Simulation summary

crystal; case; functional; remark; shortest bond between an Mo atom of the adsorbate and an Mo atom of the surface [Å]; shortest C–Mo bond length between adsorbate and surface [Å]; shortest H–Mo bond length between adsorbate and surface [Å]; longest C-C bond length in the adsorbate [Å]; r_max(Mo–C), adsorbate-internal bonds [Å]; r_max(Mo–H), adsorbate-internal bonds [Å]
MoH2Cp2 adsorbed on Mo(321) precovered with 10.8 H per nm²; 1.67 nm² cell; rev-vdW-DF2; an adsorbate's ring lies on the surface, and has nearly left its metal; 2.81; 2.16; 1.84; 1.52; 2.55; 1.83